Simulation summary

Crystal	System	Theory	Largest ∠C–Rh–I [°]
gaseous RhI(CO)3	name: tricarbonyliodorhodium	ωB97X-D3(BJ)	180